{"compound": "interstitial-type H defect near the boundary of non-crystalline Al2O3 on non-crystalline InGaZn4O7", "system": "d = 1.5 Å from interface 2 into a-Al2O3, bonding: 1 O (q = +1), 2 Al (q = -1)", "method": "r2SCAN", "remark": "one site in one model; a metastable level in HSE06; the same calculation in HSE06 missed its lab check", "trap energy E_T − E_V for the 0/-1 transition, with respect to the a-InGaZn4O7 valence band [eV]": 0.67}
{"compound": "an O vacancy with 2 N in place of 2 O beside it near the interface of amorphous HfO2 on amorphous InGaZn4O7", "system": "0.6 Å into the amorphous InGaZn4O7 from interface 1", "method": "HSE06", "remark": "one site in one model; a metastable level; a nearby site is lower; a lower state of another sort isn't counted; includes a wider rearrangement of the stack; an unsure charge correction; this method missed its lab check", "trap energy E_T − E_V for the +4/+3 transition, with respect to the a-InGaZn4O7 valence band [eV]": 1.26}